Crystal  Space group  Theory  Result
Ba$_{3}$SrCa$_{5}$  P6$_{3}$/mcm  r2SCAN  mean atoms-in-molecules (AIM) charge on Ba 0.53 e; mean atoms-in-molecules (AIM) charge on Sr 0.76 e; mean atoms-in-molecules (AIM) charge on Ca -0.47 e
AgZnGa$_{2}$  Pmna  r2SCAN  mean atoms-in-molecules (AIM) charge on Ag -0.29 e; mean atoms-in-molecules (AIM) charge on Zn 0.17 e; mean atoms-in-molecules (AIM) charge on Ga 0.06 e
Cu3ZnW4O16  P1  r²SCAN+U  mean atoms-in-molecules (AIM) charge on Cu 1.34 e; mean atoms-in-molecules (AIM) charge on Zn 1.45 e; mean atoms-in-molecules (AIM) charge on W 3.17 e; mean atoms-in-molecules (AIM) charge on O -1.13 e
Na3Tl(TeO3)2  P-3  r2SCAN  mean atoms-in-molecules (AIM) charge on Na 0.89 e; mean atoms-in-molecules (AIM) charge on Tl 0.71 e; mean atoms-in-molecules (AIM) charge on Te 2.15 e; mean atoms-in-molecules (AIM) charge on O -1.28 e
CuHP2O6  C2/c  r²SCAN+rVV10  mean atoms-in-molecules (AIM) charge on Cu 0.75 e; mean atoms-in-molecules (AIM) charge on H 0.69 e; mean atoms-in-molecules (AIM) charge on P 3.88 e; mean atoms-in-molecules (AIM) charge on O -1.53 e
Sr$_{3}$Ir$_{2}$O$_{9}$  R$\bar{3}$c  r2SCAN  mean atoms-in-molecules (AIM) charge on Sr 1.68 e; mean atoms-in-molecules (AIM) charge on Ir 2.12 e; mean atoms-in-molecules (AIM) charge on O -1.03 e
PdCu$_{6}$Zn  P$\bar{6}$m2  r2SCAN  mean atoms-in-molecules (AIM) charge on Pd -0.43 e; mean atoms-in-molecules (AIM) charge on Cu 0.03 e; mean atoms-in-molecules (AIM) charge on Zn 0.25 e
Pd$_{2}$Ag$_{3}$Au$_{4}$  C2/m  r2SCAN  mean atoms-in-molecules (AIM) charge on Pd -0.02 e; mean atoms-in-molecules (AIM) charge on Ag 0.23 e; mean atoms-in-molecules (AIM) charge on Au -0.17 e
Au$_{7}$Zn$_{2}$Ga$_{2}$  C2/m  r2SCAN  mean atoms-in-molecules (AIM) charge on Au -0.33 e; mean atoms-in-molecules (AIM) charge on Zn 0.63 e; mean atoms-in-molecules (AIM) charge on Ga 0.51 e
Na$_{2}$MgIn  F$\bar{4}$3m  r2SCAN  mean atoms-in-molecules (AIM) charge on Na 0.75 e; mean atoms-in-molecules (AIM) charge on Mg 0.83 e; mean atoms-in-molecules (AIM) charge on In -2.32 e
Pd$_{4}$Pt  I4/m  r2SCAN  mean atoms-in-molecules (AIM) charge on Pd 0.05 e; mean atoms-in-molecules (AIM) charge on Pt -0.20 e
Zr$_{3}$Cu$_{2}$In$_{3}$  P$\bar{6}$2m  r2SCAN  mean atoms-in-molecules (AIM) charge on Zr 1.28 e; mean atoms-in-molecules (AIM) charge on Cu -1.08 e; mean atoms-in-molecules (AIM) charge on In -0.56 e
Ba3Mg2Ag4  C2/m  r2SCAN  mean atoms-in-molecules (AIM) charge on Ba 1.16 e; mean atoms-in-molecules (AIM) charge on Mg 1.02 e; mean atoms-in-molecules (AIM) charge on Ag -1.38 e
AgMnF6  I4/mmm  r²SCAN+U  mean atoms-in-molecules (AIM) charge on Ag 1.48 e; mean atoms-in-molecules (AIM) charge on Mn 2.28 e; mean atoms-in-molecules (AIM) charge on F -0.63 e
MgMn$_{2}$AlGe$_{2}$  P4mm  r2SCAN  mean atoms-in-molecules (AIM) charge on Mg 1.59 e; mean atoms-in-molecules (AIM) charge on Mn 0.25 e; mean atoms-in-molecules (AIM) charge on Al 1.17 e; mean atoms-in-molecules (AIM) charge on Ge -1.62 e
YbMg$_{2}$Bi$_{2}$  P$\bar{3}$m1  r²SCAN+rVV10  mean atoms-in-molecules (AIM) charge on Yb 1.37 e; mean atoms-in-molecules (AIM) charge on Mg 1.53 e; mean atoms-in-molecules (AIM) charge on Bi -2.21 e
La$_{6}$RhSe$_{5}$  C2/m  r²SCAN+rVV10  mean atoms-in-molecules (AIM) charge on La 1.55 e; mean atoms-in-molecules (AIM) charge on Rh -1.97 e; mean atoms-in-molecules (AIM) charge on Se -1.46 e
Y$_{2}$IrGe$_{6}$  Cmce  r2SCAN  mean atoms-in-molecules (AIM) charge on Y 1.71 e; mean atoms-in-molecules (AIM) charge on Ir -1.40 e; mean atoms-in-molecules (AIM) charge on Ge -0.34 e
Ca$_{3}$Pd$_{3}$Sn$_{8}$  C2/m  r2SCAN  mean atoms-in-molecules (AIM) charge on Ca 1.38 e; mean atoms-in-molecules (AIM) charge on Pd -0.86 e; mean atoms-in-molecules (AIM) charge on Sn -0.19 e
K$_{3}$Cu$_{2}$CrCl$_{9}$  C2/m  r²SCAN+U  mean atoms-in-molecules (AIM) charge on K 0.89 e; mean atoms-in-molecules (AIM) charge on Cu 0.86 e; mean atoms-in-molecules (AIM) charge on Cr 1.66 e; mean atoms-in-molecules (AIM) charge on Cl -0.67 e
Rb3Bi2Cl9  P321  r²SCAN+rVV10  mean atoms-in-molecules (AIM) charge on Rb 0.90 e; mean atoms-in-molecules (AIM) charge on Bi 1.72 e; mean atoms-in-molecules (AIM) charge on Cl -0.68 e
Ca$_{2}$Ag$_{3}$Al  Fmmm  r2SCAN  mean atoms-in-molecules (AIM) charge on Ca 1.39 e; mean atoms-in-molecules (AIM) charge on Ag -1.06 e; mean atoms-in-molecules (AIM) charge on Al 0.38 e
gamma-CaP$_{2}$O$_{6}$  Cc  r2SCAN  mean atoms-in-molecules (AIM) charge on Ca 1.69 e; mean atoms-in-molecules (AIM) charge on P 3.88 e; mean atoms-in-molecules (AIM) charge on O -1.57 e
Tl$_{3}$BiTe  P2$_{1}$/m  r²SCAN+rVV10  mean atoms-in-molecules (AIM) charge on Tl 0.29 e; mean atoms-in-molecules (AIM) charge on Bi -0.16 e; mean atoms-in-molecules (AIM) charge on Te -0.70 e